LaAlGe [I41md] | rev-vdW-DF2 | formation enthalpy -0.73 eV per atom
Rb6PAs [P-6m2] | PET-OMat-S (machine-learned potential) | formation enthalpy -0.20 eV per atom
Nb2Te5 [Cmmm] | DFT-PBEsol | formation enthalpy -0.03 eV per atom
ZnSiO3 [Ibam], started as Ibam | DFT-PBEsol | formation enthalpy -2.29 eV per atom; vs experimental value: ZnSiO3 (phase not stated): formation enthalpy -294.6 kcal/mol (298 K)